crystal & case & functional & remark & distance between F and its nearest neighbor La in the -1 charge state [Å] & fluorine displacement from the lattice site in the -1 charge state [Å] \\
\hline
A-type lanthanum(III) oxide & F$_{O}$, 1a site, nearest neighbours 6 La + 6 O, d$_{avg}$ = 2.94 Å & DFT-HSE06 & this charge state isn't settled & 2.78 & 0.00 \\